We ran ωB97M-V//r2SCAN+rVV10 on the reaction O-H* + MoO2Br2 → O-MoO2Br* + HBr on methylated amorphous SiO2 with 2.8 Si-CH3/nm² and 1.4 OH/nm² (model of SiOCH) (1.45 nm² periodic slab model) (remark: r2SCAN+rVV10 missed its lab check on barriers; one patch of a glass that a learned potential made; the slab may have a lower form) and found that its activation barrier (from the adsorbed state) is 0.98 eV and its transition-state energy (relative to the separated reactants) is 0.26 eV. We ran rev-vdW-DF2//r2SCAN+rVV10 on the etch step (*O)(*Si)(*SiH)SiH + HCl(g) → (*O)(*SiH)SiHCl + *SiH (HCl breaking the Si-Si back bond; O inserted in one of its back bonds) on Si(100)-(2×1), with one H on each dimer atom (1.18 nm² cell) (remark: r2SCAN+rVV10 missed its lab check on barriers) and found that its activation barrier (from the adsorbed state) is 1.34 eV, its transition-state energy (relative to the separated reactants) is 1.17 eV, its reverse barrier is 2.01 eV and its overall barrier (largest rise from any state to a later one) is 1.34 eV.